Simulation summary

* cubic perovskite SrCrO3 (space group Pm-3m), double counting: following, bands: pbesol, kelvin: 600: PBEsol+DMFT at 600 K, paramagnetic DMFT bandgap E_g in the PM phase 0.0 eV, mass enhancement m*/m from DFT+DMFT 3.14, coefficient of the T-linear electronic heat capacity per formula unit in DMFT 25.2 mJ/(mol K²), long-time local moment from DMFT 1.66 μB, DMFT instantaneous local magnetic moment 2.26 μB
* Mo2O3 (space group R-3c), double counting: following, bands: r2scan, kelvin: 600: r2SCAN+DMFT at 600 K, paramagnetic DMFT bandgap E_g in the PM phase 0.0 eV, mass enhancement m*/m from DFT+DMFT 1.13